Simulation summary

At the hybrid DFT (HSE06) level, HfPd2NiGe2 [P-4m2] shows a computed Eg of 0.00 eV.